Calculations on SmNiSi (space group I41md, tetragonal) with DFT (PBEsol) yield a ΔE_f of -0.64 eV/atom.

Calculations on In2Ga5N7 (space group R3m) with r2SCAN meta-GGA yield an orientationally averaged effective hole mass (harmonic average) of 0.427 m_0.

Calculations on MgZnV2O6 (space group Amm2, orthorhombic) (parallel (FM) spin order) with GAM yield a magnetic moment per atom of 0.20 μB/atom.

Calculations on CaBr2 (space group R-3m) (on the lattice of SrBr2) with r²SCAN+rVV10 yield a theoretical bandgap energy of 4.63 eV.

Calculations on Ni3Fe (space group I4/mmm, tetragonal) (using the Ni3Al cell parameters) with r2SCAN meta-GGA yield a magnetic moment per atom of 1.28 μB/atom. Measurements on unstrained Ni3Fe (Cu3Au type, Pm-3m) find a saturation moment per atom of 1.2 μB (0 K, ordered state).

With rVV10, we obtain for C10H20N6NiO8S2 (space group P-1, triclinic) (1 GPa) a lowest Γ-point phonon frequency excluding acoustic modes (imaginary reported as negative) of 71.23 cm^-1.

With DFT (PBEsol), we obtain for Rb2TeSeS4 (space group P1) (+1.2% uniaxial strain along [001]) a theoretical direct gap E_g,dir of 1.342 eV.

With DFT-LDA, we obtain for ScRuZn5 (space group P4/mmm, tetragonal) (+2.4% equibiaxial strain in (001), other strain components zero) a density of states within about 0.2 eV of the Fermi energy of 0.627 states/eV per atom.

Calculations on GaInPAs (space group Pmm2, orthorhombic) (2 GPa) with HSE06 hybrid DFT yield a theoretical bandgap energy of 1.30 eV.

Calculations on Ag2SrCaMg2Si2N6 (space group C2, monoclinic) with DFT (PBEsol) yield an electron effective mass of 0.36 m_0.

With DFT (PBEsol), we obtain for Ga5AlN6 (space group Pmm2, orthorhombic) a v_t (polycrystal) of 4.371 km s⁻¹ and a Debye temperature derived from elastic moduli of 646.3 K.

Calculations on Pb5MgSe3Te3 (space group P3m1, trigonal) with MACE-MPA-0 (machine-learned potential) yield a ΔE_f of -0.57 eV/atom.

Calculations on WCo4Al3 (space group I4/mmm, tetragonal) with DFT (PBEsol) yield a density of states within about 0.2 eV of the Fermi energy of 0.524 states/eV per atom, an electron spin polarization in an energy window around E_F of 15.11 %, a maximum site-projected spin moment of 0.724 μB, an E_MAE (easy axis > 0) of 0.029 meV/atom, a magnetocrystalline anisotropy energy density (positive for an easy axis) of 0.389 MJ/m³ and an orbital magnetic moment μ_L of the most magnetic species of 0.035 μB.

Calculations on MgTi3Ru4 (space group R-3m) with r2SCAN meta-GGA yield an atomic volume of 14.4 A^3/atom.

With WC, we obtain for Pt2Cu3Ga2 (space group R3m) (-1.5% uniaxial strain along [0001]) a density of states within about 0.2 eV of the Fermi energy of 0.397 states/eV per atom.

Calculations on HfTiV2Si4 (space group Pmmm, orthorhombic) with optB88-vdW yield a density of states within about 0.2 eV of the Fermi energy of 0.692 states/eV per atom.